DFT results

When Sr₃RuO₆(11-1) surface [P2₁/c] is calculated with r²SCAN, the surface energy σ is 0.86 J/m2.

When HfTiZnN [Cmcm] is calculated with r²SCAN, the incompressibility is 169 GPa.

We ran r2SCAN+rVV10 on ScAsTe [Pnma] and found that its ΔEf is -1.14 eV atom⁻¹.

We ran HSE06+D3 on Ag2InAlSe4 [I-4] and found that its computed Eg^dir is 1.70 eV, its computed band-gap energy (incl. SOC) is 1.64 eV, its crystal density is 5.53 g/cc and its signed distance to the hull of all other phases (positive above) is 0 meV atom⁻¹.